Computed values

α-cristobalite SiO₂(101) surface with a single-silanol density of 4.9 nm⁻², reaction O-SiH2(NEt2)* + O3 → O-SiH2(NEtCHMe-OOOH)* (oxidant's insertion; following O-H* + SiH2(NEt2)2 → O-SiH2(NEt2)* + HNEt2; the grafted Si is bonded to one O of the surface), 1.63 nm² cell
functional: RPBE//r2SCAN+rVV10
remark: not checked against measurements; one determinant describes ozone poorly; other bonds change too
ΔE‡ (largest minimum-to-saddle-point energy rise): 0.12 eV
transition state energy with respect to the isolated reactants: 0.09 eV
energy barrier of the reverse step: 1.61 eV

clean InAs(110), reaction AsH2C(CH3)3(g) → AsHC(CH3)3* + H* (dissociative adsorption; AsHC(CH3)3 goes to the In atom and H to the As atom) at two bonded surface atoms (bare In and bare As), 1.57 nm² cell
functional: r2SCAN+rVV10
d(As–In) at the TS (bond formed): 2.66 Å
d(H–As) at the TS (bond formed): 1.74 Å
transition-state interatomic distance of the As–H bond broken in the reaction: 1.91 Å
minimum possible magnitude of the imaginary frequency at the saddle point: 588 1/cm

reaction RhCl₃* → RhCl₂* + Cl* on Si-terminated MnP-type RhSi(011) (axes b < a < c) precovered with 12.6 Si per nm², 1.58 nm² cell
functional: harmonic transition-state theory on optB88-vdW//rev-vdW-DF2
remark: the same calculation in rev-vdW-DF2 missed its lab check on clean surfaces' barriers; the surface itself rearranges; the layer rearranges into a higher form than its reference, and a lower one may exist; the search may have missed a lower arrangement of the layer; only an estimate, as no saddle converged; may be too fast, as any rise to the separated fragments isn't counted
log10 of the reaction probability per incident gas molecule at 300 °C: 0.0

In-Ga-Zn oxide (amorphous, 4:2:3 metal atomic ratio), O atom (bonded to 2 In and 1 Zn; 2.08 Å from the defect) at interstitial H (charge +1; as a hydroxyl; nearest metals In at 2.6 Å, In at 2.7 Å, In at 2.8 Å, In at 2.9 Å and Ga at 3.1 Å)
functional: HSE06 on r2SCAN geometries
remark: such values missed their lab check; a learned potential made the glass
NQCC C_Q for ¹⁷O: 4.62 MHz

4H-carborundum [P6₃mc], Al substitutional on Si paired with an Al substitutional on Si, 4H polytype, charge 0, spin 1, on the quasi-cubic site of Si and the quasi-cubic site of Si, about Cs symmetry, nucleus: Al with 4 C at 1.96 to 2.00 Å, part of the defect, 1.99 Å from the atom with the most spin, mean of 2 alike
functional: r2SCAN on HSE06 geometries
remark: the ground state is unsure; probably depends on the cell's size; the isotropic part lacks core polarization
²⁷Al isotropic hyperfine coupling constant: -12.8 MHz
²⁷Al dipolar hyperfine coupling b (A_∥ = a_iso + 2b): 2.39 MHz

single Co adatom on bare Si0.5Ge0.5(100), with buckled dimers (p(2×2)), including any reaction with the surface
functional: r2SCAN+rVV10
remark: this method missed its lab check; an atom lies within the surface; it reacts with the surface, and a lower structure may well be missing
−E_ads, relative to the free atom (positive for stable adsorption): 4.01 eV

perovskite-type SrTiO₃ in which barium replaces 2 of the strontium atoms and hafnium replaces 2 of the titanium atoms in 8 formula units, one quasi-random cell, stress-free, space group Cc, pseudocubic axes a ≤ b ≤ c
functional: DFT (LDA)
remark: the same calculation in r2SCAN+rVV10 missed its lab check; the cell is polar, so this may be a frozen ferroelectric's response; omits the quantum motion that keeps real SrTiO3 non-polar
soft phonon frequency for polarization along a: 95 1/cm
soft-mode frequency along the b axis: 95 1/cm
soft-mode frequency along the c axis: 86 1/cm
proportion of the ionic dielectric response along a arising from the soft phonon: 0.09
soft-mode fraction of the ionic dielectric tensor component ε_ion,bb: 0.09
ratio of the soft-mode dielectric strength to the ionic permittivity along c: 0.11

In-Ga-Zn oxide (amorphous, 4:1:1 metal atomic ratio), Ga atom (bonded to 4 O; 3.20 Å from the defect) at an O vacancy (charge +2; the missing O was bonded to 2 In, 1 Ga and 1 Zn; nearest metals Zn at 2.2 Å, Ga at 2.3 Å, In at 2.5 Å, In at 2.5 Å and Ga at 3.2 Å)
functional: DFT-r2SCAN
remark: such values missed their lab check; a learned potential made the glass; includes a lasting rearrangement of the glass
⁷¹Ga quadrupole coupling constant (C_Q): 13.5 MHz
asymmetry η_Q of the quadrupole coupling tensor: 0.37

amorphous indium zinc oxide with an atomic In:Zn ratio of 1:5, Zn atom (bonded to 4 O; 2.72 Å from the defect) at interstitial H (charge -1; as H on metal; nearest metals Zn at 1.7 Å, Zn at 1.8 Å, Zn at 2.2 Å, Zn at 2.7 Å and Zn at 2.7 Å)
functional: HSE06 on r2SCAN geometries
remark: such values missed their lab check; a learned potential made the glass; usually not the lowest form at this charge
⁶⁷Zn C_Q: 45.1 MHz

Si-Br cleavage reaction between the HF₂⁻ anion and halogen-etched silicon in aqueous media (cluster model: SiH₂(SiH₃)-Br), 3 further explicit waters, etchant at 1 mol/L, associative path
functional: r2SCAN-D4/SMD//B3LYP-D4
remark: this method missed its lab check; rough, as its top isn't a saddle
largest free energy barrier at 25 °C measured from the reactants or any preceding minimum: 26.1 kJ mol⁻¹
log10 of the Eyring rate constant per bond (s⁻¹) at 25 °C and 1 M etchant: 8.2

tetragonal rutile tin(IV) oxide, N substitutional on O paired with a F substitutional on O, charge +1, spin 1/2, about C2v symmetry, nucleus: Sn with 5 O at 2.03 to 2.07 Å and 1 N at 2.15 Å, 2.15 Å from the atom with the most spin
functional: DFT-HSE06
remark: the isotropic part lacks core polarization
Fermi contact term of the ¹¹⁹Sn hyperfine interaction: 244 MHz
anisotropic part (A∥ − a)/2 of the ¹¹⁹Sn hyperfine interaction: 8.45 MHz

Si₂N₂O glass, reaction Si-N + CH3OH → Si-OCH3 + H-N of one molecule with one Si-N bond, at one 1.73 Å bond picked for a low transition state, with the attacked Si bonded to 1 O and 3 N, and the leaving N to 3 Si at angles of 93° and 156° to the bond
functional: r2SCAN+rVV10
remark: not checked against measurements; a learned potential made the glass; other bonds change too
E(pre-reaction complex) − E(empty glass) − E(free molecule): -0.12 eV

amorphous indium zinc oxide with an atomic In:Zn ratio of 1:2, O atom (bonded to 3 In and 1 Zn; 2.17 Å from the defect) at interstitial H (charge +1; as a hydroxyl; nearest metals Zn at 2.4 Å, Zn at 2.5 Å, In at 2.7 Å, In at 2.7 Å and Zn at 3.0 Å)
functional: DFT-r2SCAN
remark: such values missed their lab check; a learned potential made the glass
NQCC C_Q for ¹⁷O: 1.92 MHz
asymmetry η_Q of the quadrupole coupling tensor: 0.84

F⁻-induced scission of the Y–O bond of Y(OH)₂(H₂O)-OSi(OH)₃ (a model cluster for Y silicate) in water, 3 further explicit waters, etchant at 1 mol/L, an alternative to the lowest path found, a path on which the metal first binds the new group
functional: LC-ωPBE-D3(BJ)/SMD//B3LYP-D4
remark: this method missed its lab check; the vibrations don't confirm a saddle; the metal has fewer neighbors than in many solids, so may react far more easily than its film; the metal may hold too few waters; ωB97M-V's barriers on metals are below measured ones; forms with a further bridge, which can be much lower, were left out
largest free energy barrier at 25 °C measured from the reactants or any preceding minimum: 34.6 kJ mol⁻¹

indium mononitride, Ta substitutional on In, charge +2, no free-carrier scattering, 1e20 defects/cm³, averaged over directions
functional: r2SCAN + T-matrix and Boltzmann transport
remark: this method missed its lab check on dopants that give free carriers; the defect's scattering is probably a little low
phonon thermal conductivity at 300 K with defect-induced force-constant changes but no mass difference: 71.2 W/(m K)

Al₂O₃-covered Si(001), O atom (bonded to 3 Al at 1.85 to 1.96 Å; 2.8 Å from the defect's centre; 6.0 Å into the amorphous Al2O3 from the interface) at an O vacancy (charge 0; 3.8 Å into the amorphous Al2O3 from the interface) in a stack
functional: DFT-HSE06
remark: one small model of the interface; includes a wider rearrangement of the stack
ground-state IAO charge of O: -0.87 e

amorphous SiOCN network in which 11% of the atoms are hydrogen (simulation cell Si₄₀O₄₀N₁₈C₁₀H₁₄), reaction Si-O + HCl → Si-Cl + H-O of one molecule with one Si-O bond, at one 1.66 Å bond picked as typical, with the attacked Si bonded to 2 O, 1 N and 1 C, and the leaving O to 2 Si at an angle of 120° to the bond
functional: r2SCAN+rVV10
remark: barely checked against measurements; the glass is a bond-switching model; probably about 0.2 eV too low, to judge by coupled cluster on molecules; the highest of 2 saddles
energy of the activated complex relative to the free gas and the bare glass: 2.06 eV
reaction barrier measured from the molecule's most stable state beside the bond: 2.18 eV

wurtzite ZnS alloyed with Mg at 25% of the cation sites, stress-free, one quasi-random Zn36Mg12S48 cell, uniform polarization reversal through the layered hexagonal structure
functional: r2SCAN+rVV10
remark: not checked against measurements
energy barrier to polarisation reversal, ΔE_b: 277.3 meV per formula unit
ΔE(reversed − initial), same dopant site occupancy: 0.1 meV per formula unit

In-Ga-Zn oxide (amorphous, 1:2:1 metal atomic ratio), Ga atom (bonded to 4 O; 3.26 Å from the defect) at an O vacancy (charge 0; the missing O was bonded to 1 In and 2 Ga; nearest metals Ga at 1.6 Å, Ga at 1.6 Å, In at 2.9 Å, Ga at 3.1 Å and Zn at 3.1 Å)
functional: DFT-r2SCAN
remark: such values missed their lab check; a learned potential made the glass
⁷¹Ga quadrupole coupling constant (C_Q): 16.9 MHz
asymmetry η_Q of the quadrupole coupling tensor: 0.68

OH-terminated anatase TiO₂(001) (4.7 terminal OH nm⁻²), surface O atom (bonded to H and 2 Ti; 0.9 Å below the adsorbate-free surface's top heavy atom) beside the adsorbed product of the step OH* + MeSO3H → O3SMe* + H2O, coverage 0.78 per nm²
functional: r2SCAN ΔSCF on r2SCAN+rVV10 geometries
remark: its lab check passed, but had no case like this; the real surface's full reconstruction is left out; the product may have lower forms
E_B(O 1s) (adsorbate-free surface E_vac = 0, calibrated to one experimental line): 536.85 eV
O 1s binding energy shift relative to the substrate peak: 1.20 eV
O 1s BE shift from the substrate line (initial-state part only): -0.05 eV
final-state contribution to the O 1s core-level shift relative to the substrate peak: 1.25 eV

In-Ga-Zn oxide (amorphous, 1:3:2 metal atomic ratio), O atom (bonded to 2 Ga and 1 Zn; 3.62 Å from the defect) at interstitial H (charge -1; as H on metal; nearest metals Ga at 1.8 Å, Zn at 1.8 Å, Zn at 2.8 Å, In at 2.9 Å and Ga at 3.1 Å)
functional: DFT-r2SCAN
remark: such values missed their lab check; a learned potential made the glass; usually not the lowest form at this charge
NQCC C_Q for ¹⁷O: 4.18 MHz
asymmetry η_Q of the quadrupole coupling tensor: 0.55

o-hafnium dioxide [Pca2₁], C substitutional on O, on the O site with 4 Hf neighbours at a mean 2.18 Å, net spin 0 μB at charge +2 and 1 μB at charge +1, in a metastable form at charge +1
functional: r2SCAN + one-dimensional multiphonon theory with HSE06 coupling
remark: it has rearranged away from the named sites; from an extrapolated curve; near or past the s-wave limit, so it only shows fast capture; such values missed their lab check badly, and real capture can be far faster
direct multiphonon-emission cross section for conduction-band electron capture at 300 K, q = +2: 6.1e-14 cm²

tungstic oxide [P2₁/c], As substitutional on O, on the 4e site with 2 W neighbours at a mean 1.91 Å
functional: DFT-r2SCAN
Bader charge on As for defect charge state q = +7: 2.85 e

Si₄O₅N₂-covered Si(001), N atom (bonded to 2 Si at 1.61 Å with an angle of 157°; 3.7 Å from the defect's centre; 1.7 Å into the amorphous Si4O5N2 from the interface) at an N vacancy (charge -1; 1.6 Å into the amorphous Si4O5N2 from the interface) in a stack
functional: r2SCAN ΔSCF on HSE06 geometries
remark: atoms' shifts narrowly missed their lab check; one small model of the interface
ΔE_B(N 1s) referenced to the average line position inside the a-Si₄O₅N₂ layer without the defect: -3.39 eV